Relaxed structures from a DFT study of Si on Ga's site near the interface of amorphous Al2O3 on amorphous InGaZnO4

They can include metastable forms and reference structures, such as a clean host or a free molecule. Learned potentials proposed many of the starting structures, and made any amorphous part.

A periodic cell (Al52Ga19In20O158SiZn20, charge +2, net moment 1 μB), relaxed in r2SCAN:
270
Lattice="11 0 0 0 11 0 0 0 25.6374" pbc="T T T"
Si 8.475 4.226 0.281
O 7.591 9.417 0.253
O 0.304 9.882 0.287
In 2.62 3.904 0.517
Zn 6.853 0.138 0.727
Zn 3.479 0.482 0.686
O 5.733 7.127 0.694
O 8.983 5.582 1.041
O 5.695 3.182 1.137
In 3.626 7.511 1.112
O 1.452 7.711 1.148
In 9.432 9.08 1.098
Ga 5.673 5.24 1.167
In 0.058 6.166 1.202
O 8.855 3.09 1.397
O 3.82 5.371 1.391
O 2.962 2.142 1.647
Zn 10.874 2.875 1.589
O 3.348 9.757 1.614
O 0.157 0.979 1.685
Zn 1.48 9.598 1.877
O 0.803 4.43 2.228
O 5.691 0.288 2.287
Ga 5.81 2.094 2.555
O 9.708 7.556 2.583
O 8.784 10.51 2.607
O 6.418 5.518 2.92
Zn 8.46 5.94 3.001
O 4.37 7.709 3.131
Ga 10.358 0.28 3.164
Zn 8.804 2.92 3.414
Ga 2.874 2.012 3.458
O 0.444 9.739 3.537
In 4.371 9.902 3.475
O 1.099 6.696 3.704
O 7.176 2.027 3.787
O 4.621 2.689 3.889
Zn 4.973 4.712 4.029
Ga 1.29 4.835 3.999
Ga 10.804 7.974 4.012
O 2.97 0.342 4.164
O 9.294 4.587 4.191
Zn 2.918 7.106 4.292
In 6.085 7.371 4.337
O 10.03 1.595 4.369
O 1.673 2.975 4.407
In 7.551 10.959 4.361
O 6.133 9.444 4.483
O 3.18 5.175 4.603
O 7.981 6.942 5.029
Zn 1.683 10.169 5.033
O 3.028 8.809 5.17
Ga 5.684 2.387 5.521
Zn 0.071 2.756 5.63
O 6.161 4.2 5.578
O 10.729 8.094 5.811
O 8.91 10.178 5.783
O 0.754 4.815 5.885
In 8.3 5.001 5.941
O 6.641 0.945 6.056
O 5.112 6.781 6.138
In 2.723 3.983 6.361
O 4.095 2.279 6.572
Zn 0.305 6.458 6.737
In 8.736 8.249 6.683
O 0.968 10.681 6.77
In 3.95 8.251 6.97
In 9.914 0.4 7.122
Zn 2.739 0.846 7.094
O 9.69 2.528 7.116
O 1.448 2.464 7.18
Zn 5.649 5.316 7.351
O 9.415 6.254 7.383
O 4.201 10.339 7.385
O 1.826 7.538 7.601
O 7.438 4.439 7.782
O 6.997 8.777 7.795
Ga 0.881 9.133 7.812
In 6.359 10.809 7.764
O 3.963 4.478 8.013
O 8.333 0.358 8.522
Ga 4.326 2.672 8.524
O 10.154 8.937 8.463
In 8.013 2.55 8.552
O 6.001 1.886 8.655
In 0.197 3.065 8.766
Zn 8.527 5.542 9.019
O 3.27 1.127 9.094
O 4.203 8.255 9.104
O 5.906 6.05 9.243
O 10.836 1.005 9.294
O 1.937 9.678 9.329
Ga 3.849 10.156 9.289
Zn 2.231 7.554 9.585
O 9.416 3.852 9.65
In 6.315 8.118 9.656
O 5.635 10.386 9.933
Zn 1.553 0.482 9.956
O 1.605 3.937 9.999
Ga 9.964 7.985 10.08
O 8.298 7.103 10.203
Ga 4.624 5.235 10.267
O 4.451 3.372 10.369
O 0.44 6.957 10.371
In 9.297 0.221 10.509
Zn 5.956 1.378 10.568
O 7.884 1.776 10.698
O 3.145 6.345 10.764
Ga 2.78 3.005 11.147
O 9.73 9.373 11.32
O 2.037 1.398 11.553
In 1.138 5.371 11.606
In 9.125 3.074 11.719
O 3.431 9.312 11.759
Ga 4.226 7.463 11.945
O 5.382 5.844 11.961
Zn 7.498 6.395 11.975
O 5.944 8.37 11.976
O 5.147 1.204 12.271
O 10.954 3.682 12.291
Zn 5.077 10.282 12.288
O 10.049 1.022 12.474
O 2.787 4.209 12.539
O 8.106 4.687 12.468
Ga 0.859 1.239 12.927
Ga 9.817 8.941 13.142
Ga 2.31 9.1 13.247
O 8.328 7.77 13.267
Zn 4.335 4.862 13.409
O 0.561 8.281 13.402
O 3.256 7.334 13.475
O 0.546 5.639 13.641
Ga 5.938 2.019 13.67
O 7.802 2.214 13.744
Ga 6.711 8.443 13.817
O 1.538 10.755 13.778
O 5.865 3.833 13.991
O 6.276 10.202 14.037
Al 0.054 4.011 14.103
Al 7.726 4.099 14.088
O 0.82 2.395 14.315
O 9.533 9.99 14.623
Al 0.646 7.012 14.66
In 9.296 1.099 14.784
O 9.409 3.817 14.854
O 3.129 9.254 15.034
O 7.448 5.606 15.061
O 5.717 7.616 15.227
O 4.121 5.696 15.312
Al 3.646 7.524 15.297
O 5.328 1.46 15.36
Al 1.956 10.479 15.513
O 1.987 6.784 15.736
O 10.227 7.288 15.653
Al 6.183 10.935 15.651
O 3.061 3.393 15.764
Al 5.808 5.725 15.839
Al 1.395 2.506 16.048
O 0.676 4.256 15.979
Al 8.656 6.527 16.03
Al 2.451 5.046 16.058
O 7.816 0.344 16.21
Al 9.847 9.031 16.163
O 2.26 0.996 16.262
O 8.165 8.272 16.32
O 0.54 9.698 16.291
Al 4.597 2.779 16.375
O 10.512 1.882 16.492
Al 9.79 3.583 16.67
O 5.737 4.122 16.756
O 5.542 9.761 16.785
Al 6.512 8.228 16.936
O 8.941 5.18 17.189
O 8.062 2.846 17.253
O 3.962 7.677 17.279
O 6.635 6.399 17.384
Al 7.264 4.372 17.619
O 2.793 10.21 17.721
Al 7.883 1.179 17.767
O 2.494 5.194 17.839
O 4.31 1.973 17.904
Al 4.219 9.315 17.859
O 1.544 2.582 18.021
Al 1.063 9.626 17.985
Al 2.666 1.075 18.11
Al 2.724 6.871 18.299
O 10.148 9.131 18.349
O 10.341 3.544 18.478
O 1.373 7.979 18.474
O 6.479 0.55 18.648
Al 10.882 1.787 18.599
O 9.308 0.828 18.739
Al 1.162 4.282 18.685
O 6.727 8.51 18.715
O 0.871 0.198 18.791
O 0.155 5.774 18.945
Al 9.46 5.081 19.176
Al 7.21 6.802 19.154
Al 10.708 7.496 19.152
O 7.488 4.792 19.329
O 8.964 6.887 19.279
Al 5.134 1.56 19.453
Al 9.488 10.291 19.584
O 4.562 9.367 19.655
Al 6.386 9.989 19.792
O 3.369 0.945 19.873
O 3.447 6.716 19.916
O 0.424 1.892 20.394
O 6.028 2.852 20.44
O 1.828 4.178 20.4
O 5.979 6.412 20.395
O 8.017 10.127 20.479
Al 0.981 0.188 20.671
Al 4.829 7.76 20.739
Al 6.213 4.66 20.838
O 2.126 9.771 20.845
O 5.611 0.402 20.902
O 9.771 4.768 20.904
O 0.123 7.651 20.882
Al 3.778 10.543 20.919
Al 2.92 5.44 21.036
O 10.467 10.326 21.012
Al 1.155 2.952 21.538
O 6.171 8.806 21.476
O 4.37 4.58 21.65
Al 10.945 6.003 21.608
Al 6.597 1.745 21.791
Al 1.705 8.193 21.754
O 3.609 8.088 22.047
O 1.707 6.237 22.061
Al 7.628 9.538 22.096
O 8.28 2.278 22.4
Al 9.069 4.092 22.44
O 7.292 4.784 22.351
O 0.991 0.471 22.486
O 2.605 2.517 22.583
O 10.996 3.602 22.694
O 3.853 10.921 22.73
Al 10.635 10.203 22.814
Al 4.126 3.377 22.937
O 9.097 9.035 22.943
O 9.888 6.035 23.012
O 7.064 0.022 23.059
O 5.589 2.364 23.124
Al 2.444 0.85 23.309
O 0.81 8.851 23.263
O 5.122 6.318 23.709
Al 4.189 7.769 23.663
Al 5.325 10.726 23.713
Al 8.384 1.183 23.834
Al 6.707 5.691 23.763
Al 9.343 7.47 23.787
O 9.946 0.377 24.164
O 7.652 7.136 24.216
O 5.388 9.029 24.236
Al 0.073 3.901 24.395
O 9.262 3.955 24.5
O 4.106 3.464 24.704
O 2.862 7.968 24.773
O 2.082 0.501 24.956
Al 1.089 8.39 25.012
Al 5.673 2.45 25.05
O 5.069 0.696 25.177
O 7.398 1.697 25.189
O 1.063 5.08 25.23
O 10.333 7.659 25.248
Al 6.588 8.15 25.222
O 6.952 4.665 25.305
O 0.487 2.515 25.354
Al 0.364 0.699 25.486

A periodic cell (Al52Ga19In20O158SiZn20, charge +1), relaxed in r2SCAN:
270
Lattice="11 0 0 0 11 0 0 0 25.6374" pbc="T T T"
O 7.583 9.334 0.116
Si 8.167 3.73 0.163
O 0.267 9.834 0.224
In 2.707 3.949 0.53
Zn 3.516 0.553 0.664
O 5.798 7.224 0.737
Zn 6.567 10.733 0.837
In 9.396 8.973 1.014
O 7.874 5.133 1.098
In 3.697 7.522 1.077
O 1.525 7.746 1.122
O 5.825 3.2 1.182
Ga 5.908 5.34 1.207
O 3.973 5.389 1.291
In 0.221 6.169 1.288
O 9.099 3.02 1.399
Zn 0.024 2.803 1.581
O 3.358 9.833 1.589
O 0.239 0.88 1.709
O 2.996 2.175 1.67
Zn 1.483 9.658 1.835
O 0.879 4.393 2.226
O 5.683 0.217 2.44
O 9.653 7.305 2.436
O 8.739 10.396 2.488
Ga 5.825 2.072 2.565
Zn 8.322 5.703 2.957
Ga 10.29 0.172 3.108
O 6.272 5.612 3.095
O 4.266 7.717 3.12
Zn 8.882 2.853 3.366
Ga 2.832 1.974 3.483
O 0.345 9.608 3.452
O 1.03 6.644 3.599
In 4.198 9.849 3.555
O 7.274 1.948 3.667
O 4.609 2.596 3.906
Ga 10.671 7.859 3.941
Ga 1.294 4.81 4.017
Zn 4.93 4.641 4.077
O 2.784 0.296 4.166
O 9.301 4.516 4.209
In 7.355 10.863 4.18
Zn 2.844 7.075 4.257
O 10.073 1.418 4.439
O 1.618 2.958 4.409
In 6.002 7.327 4.393
O 3.144 5.152 4.597
O 5.96 9.386 4.563
Zn 1.488 10.081 5.05
O 7.923 6.883 5.071
O 2.88 8.768 5.16
O 8.763 10.036 5.517
Ga 5.61 2.376 5.591
O 6.156 4.136 5.578
Zn 0.084 2.895 5.672
O 10.638 8.057 5.725
O 6.572 0.894 5.939
O 0.784 4.89 5.901
In 8.277 4.942 5.974
O 4.99 6.774 6.17
In 2.72 4.034 6.434
In 9.72 0.548 6.515
O 4.037 2.286 6.607
In 8.672 8.208 6.642
O 0.784 10.723 6.745
Zn 0.272 6.521 6.787
O 9.636 2.638 6.986
In 3.827 8.265 6.968
Zn 2.654 0.886 7.121
O 1.417 2.513 7.21
O 4.107 10.369 7.322
Zn 5.63 5.365 7.41
O 9.407 6.267 7.416
O 1.697 7.673 7.647
In 6.319 10.799 7.671
O 7.411 4.444 7.818
O 7.011 8.793 7.806
O 3.964 4.48 8.04
Ga 0.779 9.294 7.951
O 8.392 0.409 8.176
In 8.041 2.555 8.525
O 6.025 1.873 8.625
Ga 4.35 2.691 8.581
O 10.072 9.02 8.628
In 0.211 3.056 8.843
O 3.283 1.149 9.116
Zn 8.519 5.519 9.052
O 4.162 8.309 9.073
Ga 3.845 10.203 9.242
O 5.904 6.1 9.286
O 1.92 9.758 9.38
O 10.905 1.098 9.513
Zn 2.231 7.587 9.615
O 9.412 3.803 9.659
In 6.285 8.136 9.666
O 5.67 10.386 9.815
O 1.673 3.917 10.021
In 9.309 10.945 10.048
Zn 1.607 0.526 10.113
O 8.296 7.07 10.245
Ga 9.962 7.908 10.172
O 4.515 3.409 10.399
Ga 4.683 5.274 10.363
O 0.465 6.929 10.406
Zn 6.07 1.27 10.545
O 8.019 1.538 10.593
O 3.191 6.393 10.785
Ga 2.855 3.027 11.212
O 9.741 9.378 11.333
In 1.186 5.338 11.626
O 2.163 1.413 11.68
In 9.174 2.857 11.742
O 3.412 9.35 11.794
O 5.435 5.918 12.032
Zn 7.532 6.296 11.99
Ga 4.238 7.5 11.974
O 5.92 8.47 11.963
O 5.203 1.217 12.234
O 10.964 3.659 12.276
O 8.132 4.555 12.408
Zn 5.024 10.318 12.377
O 2.818 4.239 12.568
O 10.1 1.044 12.729
Ga 0.916 1.282 13.005
Ga 9.817 8.973 13.153
O 8.338 7.757 13.251
Ga 2.308 9.115 13.286
Zn 4.35 4.892 13.443
O 0.566 8.292 13.42
O 3.265 7.362 13.505
Ga 5.937 2.041 13.663
O 7.793 2.188 13.738
O 0.556 5.633 13.659
Ga 6.72 8.448 13.77
O 1.569 10.768 13.837
O 5.881 3.844 14.022
O 6.281 10.202 14.049
Al 0.078 3.995 14.068
Al 7.76 4.063 14.059
O 0.972 2.484 14.347
Al 0.67 7.01 14.665
O 9.535 9.956 14.665
In 9.326 1.083 14.777
O 9.449 3.775 14.846
O 7.501 5.589 15.04
O 3.165 9.267 15.078
O 5.758 7.619 15.217
O 4.148 5.718 15.346
Al 3.672 7.535 15.316
O 5.333 1.46 15.354
Al 1.993 10.492 15.553
Al 6.205 10.946 15.648
O 10.264 7.28 15.676
O 3.1 3.419 15.816
Al 5.852 5.715 15.81
O 2.008 6.795 15.754
Al 8.687 6.527 16.022
Al 1.446 2.529 16.077
O 0.694 4.273 16.062
Al 2.477 5.064 16.086
O 7.835 0.353 16.213
Al 9.884 9.019 16.18
O 2.303 1.011 16.298
O 8.204 8.263 16.346
O 0.573 9.706 16.32
Al 4.637 2.788 16.38
O 10.571 1.876 16.51
Al 9.861 3.589 16.657
O 5.78 4.125 16.756
O 5.574 9.772 16.79
Al 6.54 8.234 16.917
O 8.98 5.176 17.178
O 8.109 2.842 17.252
O 3.998 7.69 17.303
O 6.673 6.404 17.364
Al 7.315 4.367 17.59
Al 7.916 1.181 17.764
O 2.826 10.224 17.758
O 4.358 1.979 17.911
O 2.545 5.209 17.868
Al 4.256 9.331 17.865
Al 1.097 9.64 18.011
Al 2.711 1.091 18.132
O 1.59 2.587 18.064
Al 2.762 6.885 18.32
O 10.174 9.133 18.362
O 10.376 3.546 18.481
O 1.413 7.994 18.493
Al 10.909 1.791 18.592
O 6.518 0.552 18.666
O 9.333 0.825 18.746
Al 1.188 4.297 18.673
O 6.757 8.523 18.711
O 0.888 0.204 18.822
O 0.186 5.79 18.915
Al 7.243 6.815 19.122
Al 10.733 7.502 19.137
Al 9.5 5.083 19.151
O 7.524 4.79 19.302
O 8.992 6.884 19.274
Al 5.169 1.554 19.455
Al 9.507 10.29 19.59
O 4.6 9.381 19.668
Al 6.422 9.993 19.8
O 3.43 0.95 19.886
O 3.477 6.723 19.943
O 5.995 6.418 20.349
O 0.421 1.899 20.418
O 6.039 2.867 20.429
O 1.829 4.214 20.42
O 8.043 10.137 20.503
Al 0.966 0.201 20.699
Al 4.868 7.774 20.732
Al 6.279 4.67 20.761
O 5.667 0.402 20.93
O 9.854 4.752 20.867
O 0.151 7.662 20.863
O 2.13 9.808 20.856
Al 3.796 10.543 20.942
O 10.466 10.319 21.033
Al 2.951 5.45 21.063
Al 1.123 2.993 21.542
O 6.214 8.803 21.498
Al 0.005 6.009 21.558
O 4.396 4.599 21.721
Al 1.711 8.209 21.733
Al 6.652 1.772 21.764
O 3.623 8.18 22.004
O 1.747 6.272 22.071
Al 7.652 9.571 22.13
O 7.342 4.842 22.224
O 8.312 2.347 22.364
Al 9.119 4.18 22.428
O 0.969 0.441 22.525
O 2.578 2.493 22.536
O 10.996 3.61 22.744
Al 10.625 10.179 22.832
O 3.863 10.97 22.759
Al 4.112 3.297 22.896
O 9.925 6.014 22.946
O 9.101 9.005 22.983
O 7.159 0.105 23.104
O 5.555 2.233 23.099
Al 2.422 0.856 23.313
O 0.797 8.818 23.26
Al 4.208 7.987 23.622
Al 6.688 5.653 23.655
O 5.271 6.633 23.728
Al 5.389 10.939 23.701
Al 8.453 1.297 23.817
Al 9.378 7.406 23.777
O 9.94 0.39 24.166
O 7.726 7.005 24.228
O 5.413 9.211 24.222
Al 0.026 3.899 24.457
O 9.239 4.055 24.545
O 4.042 3.372 24.661
O 2.896 8.038 24.749
O 6.636 4.343 24.853
O 2.109 0.48 24.967
Al 5.738 2.671 25.027
Al 6.543 8.053 25.042
Al 1.117 8.375 25
O 7.608 2.129 25.163
O 5.276 0.794 25.282
O 0.485 2.466 25.324
O 1.068 5.06 25.279
O 10.362 7.53 25.268
Al 0.365 0.662 25.47

A periodic cell (Al52Ga19In20O158SiZn20, charge +1), relaxed in r2SCAN:
270
Lattice="11 0 0 0 11 0 0 0 25.6374" pbc="T T T"
O 9.756 5.078 0.085
O 7.624 9.409 0.231
O 0.386 10.02 0.255
In 2.665 3.925 0.413
Zn 6.909 0.134 0.7
Zn 3.489 0.548 0.689
O 5.822 7.102 0.671
In 9.499 9.15 1.029
O 5.735 3.196 1.094
Ga 5.758 5.227 1.15
In 3.689 7.493 1.067
In 0.203 6.218 1.193
O 1.521 7.824 1.155
O 8.783 3.187 1.388
O 3.902 5.362 1.364
Zn 10.835 3.05 1.494
O 0.113 1.146 1.636
O 3.001 2.213 1.63
O 3.41 9.819 1.577
Zn 1.54 9.702 1.853
O 0.816 4.49 2.247
O 5.817 0.277 2.355
Ga 5.873 2.125 2.528
O 9.664 7.426 2.495
O 8.803 10.556 2.475
O 6.505 5.522 2.897
Ga 10.353 0.341 3.079
O 4.365 7.716 3.089
Zn 8.427 6.052 3.303
Ga 2.872 2.071 3.436
Zn 8.839 2.999 3.408
O 0.394 9.762 3.452
In 4.303 9.913 3.479
O 1.107 6.754 3.633
O 7.285 2.035 3.684
O 4.656 2.674 3.86
Ga 10.778 7.99 3.931
Zn 5.034 4.701 4.003
Ga 1.355 4.898 3.975
O 2.87 0.366 4.067
In 7.392 10.923 4.133
Zn 2.914 7.138 4.248
O 9.358 4.6 4.261
O 10.108 1.54 4.444
O 1.7 3.042 4.419
In 5.995 7.359 4.4
O 6.023 9.419 4.521
O 3.236 5.213 4.55
Zn 1.606 10.22 5.023
O 7.886 6.875 5.092
O 2.956 8.855 5.102
O 6.201 4.189 5.547
O 8.776 10.095 5.504
Ga 5.629 2.423 5.552
Zn 0.095 3.001 5.639
O 10.624 8.101 5.718
O 6.567 0.924 5.903
O 0.84 4.958 5.864
In 8.322 4.876 6.061
O 5.003 6.83 6.178
In 2.756 4.06 6.37
In 9.73 0.636 6.472
O 4.056 2.315 6.578
In 8.688 8.264 6.647
O 0.803 10.781 6.704
Zn 0.278 6.56 6.751
O 9.57 2.759 6.92
In 3.815 8.321 6.95
Zn 2.64 0.953 7.133
O 1.396 2.572 7.184
O 4.103 10.422 7.304
Zn 5.62 5.425 7.432
O 9.409 6.284 7.405
O 1.706 7.722 7.605
In 6.321 10.837 7.642
O 7.018 8.83 7.802
O 7.367 4.473 7.873
Ga 0.78 9.338 7.9
O 3.963 4.505 8.008
O 8.409 0.457 8.133
In 8.033 2.577 8.541
O 6.023 1.885 8.619
Ga 4.359 2.729 8.565
O 10.073 9.034 8.576
In 0.225 3.092 8.844
O 3.269 1.193 9.112
Zn 8.528 5.534 9.067
O 4.142 8.351 9.055
Ga 3.837 10.247 9.215
O 5.868 6.145 9.305
O 1.907 9.792 9.348
O 10.906 1.113 9.453
Zn 2.228 7.616 9.594
O 9.418 3.814 9.65
In 6.263 8.175 9.668
O 5.661 10.41 9.791
O 1.697 3.903 10.026
In 9.314 10.956 10.001
Zn 1.586 0.539 10.12
Ga 9.968 7.908 10.118
O 8.294 7.088 10.227
O 4.521 3.422 10.385
Ga 4.672 5.288 10.39
O 0.465 6.92 10.359
Zn 6.063 1.273 10.549
O 8.019 1.532 10.58
O 3.175 6.415 10.779
Ga 2.871 2.996 11.216
O 9.756 9.382 11.274
In 1.199 5.33 11.611
O 2.154 1.387 11.7
In 9.163 2.842 11.754
O 3.366 9.358 11.829
O 5.879 8.489 11.95
O 5.42 5.93 12.049
Zn 7.513 6.284 11.975
Ga 4.207 7.513 11.985
O 5.189 1.221 12.237
O 10.942 3.671 12.252
O 8.096 4.536 12.393
Zn 4.977 10.326 12.406
O 2.837 4.231 12.544
O 10.1 1.044 12.731
Ga 0.919 1.241 13.045
Ga 9.79 8.939 13.08
O 8.293 7.755 13.196
Ga 2.274 9.108 13.325
O 0.533 8.261 13.399
Zn 4.341 4.89 13.459
O 3.244 7.344 13.515
O 0.594 5.595 13.644
Ga 5.917 2.026 13.686
O 7.776 2.171 13.737
Ga 6.681 8.43 13.765
O 1.507 10.731 13.919
O 5.865 3.828 14.031
Al 0.055 3.979 14.05
Al 7.74 4.054 14.056
O 6.233 10.181 14.063
O 0.983 2.497 14.333
Al 0.65 6.972 14.641
O 9.482 9.93 14.576
In 9.299 1.064 14.778
O 9.429 3.782 14.834
O 7.468 5.568 15.043
O 3.107 9.223 15.109
O 5.741 7.594 15.223
Al 3.64 7.496 15.331
O 5.314 1.437 15.374
O 4.123 5.685 15.357
O 10.202 7.221 15.592
Al 1.933 10.418 15.659
Al 6.178 10.915 15.671
O 3.064 3.386 15.84
Al 5.828 5.67 15.833
O 1.968 6.763 15.752
Al 9.825 8.959 16.03
Al 1.398 2.501 16.084
O 0.655 4.248 16.089
Al 2.436 5.032 16.093
Al 8.65 6.471 16.055
O 7.823 0.291 16.217
O 2.236 0.977 16.318
Al 4.592 2.745 16.413
O 8.193 8.23 16.364
O 0.452 9.644 16.388
O 10.53 1.855 16.464
Al 9.829 3.558 16.668
O 5.746 4.081 16.787
O 5.534 9.735 16.804
Al 6.517 8.201 16.932
O 8.08 2.782 17.235
O 8.938 5.126 17.201
O 3.965 7.644 17.29
O 6.66 6.368 17.375
Al 7.291 4.295 17.622
O 2.721 10.134 17.707
Al 7.908 1.126 17.775
Al 4.188 9.289 17.849
O 4.288 1.899 17.922
O 2.508 5.186 17.868
Al 2.624 1.024 18.147
O 1.534 2.557 18.077
Al 0.977 9.55 18.102
Al 2.743 6.85 18.334
O 10.312 3.49 18.524
O 1.379 7.911 18.582
O 10.205 9.065 18.616
O 6.496 0.505 18.66
Al 10.89 1.773 18.675
Al 1.163 4.272 18.679
O 6.76 8.474 18.716
O 9.329 0.795 18.768
O 0.876 0.185 18.85
O 0.128 5.706 18.981
Al 7.223 6.767 19.147
O 7.484 4.687 19.342
Al 9.459 5.014 19.253
Al 10.707 7.412 19.323
O 8.953 6.799 19.362
Al 5.106 1.471 19.451
O 4.566 9.307 19.636
Al 9.501 10.291 19.678
Al 6.404 9.93 19.794
O 3.343 0.845 19.893
O 3.506 6.695 19.925
O 5.971 2.757 20.441
O 1.887 4.202 20.382
O 5.997 6.356 20.371
O 0.458 1.905 20.481
O 8.011 10.147 20.525
Al 1.006 0.182 20.729
Al 4.875 7.726 20.724
Al 6.169 4.586 20.777
O 5.566 0.292 20.884
O 2.086 9.71 20.869
Al 3.764 10.425 20.949
O 9.728 4.682 21.018
Al 2.989 5.435 21.041
O 0.117 7.441 21.052
O 10.47 10.365 21.103
O 6.234 8.737 21.461
Al 1.298 2.976 21.55
O 4.429 4.555 21.626
Al 6.564 1.571 21.751
Al 0.115 5.717 21.828
Al 1.697 8.124 21.795
O 3.674 8.161 22.021
O 8.258 2.12 22.13
O 1.888 6.248 22.143
Al 7.648 9.532 22.139
Al 8.816 3.853 22.278
O 7.223 4.72 22.319
O 1.044 0.457 22.544
O 2.752 2.441 22.491
O 0.434 3.961 22.698
O 3.877 10.866 22.773
Al 4.215 3.336 22.89
Al 10.658 10.226 22.877
O 7.049 0.025 23.046
O 9.133 9.036 22.994
O 5.647 2.296 23.111
Al 2.513 0.858 23.308
O 10.138 5.953 23.297
O 0.832 8.856 23.298
Al 4.232 7.796 23.632
Al 6.739 5.701 23.724
O 5.162 6.341 23.693
Al 5.366 10.715 23.733
Al 8.509 1.442 23.815
Al 9.45 7.462 23.813
O 9.078 3.379 24.103
O 9.978 0.483 24.162
O 7.726 7.121 24.167
O 5.453 9.017 24.227
Al 0.016 4.393 24.382
O 4.186 3.462 24.651
O 2.933 8.049 24.769
O 2.115 0.73 24.974
Al 5.688 2.423 25.028
Al 1.161 8.474 25.033
O 5.114 0.677 25.215
O 7.422 1.736 25.186
O 1.338 5.294 25.217
Al 6.654 8.132 25.185
O 0.436 2.787 25.275
O 7.095 4.691 25.252
O 10.379 7.757 25.305
Al 0.381 0.913 25.434
Si 8.564 3.968 25.615
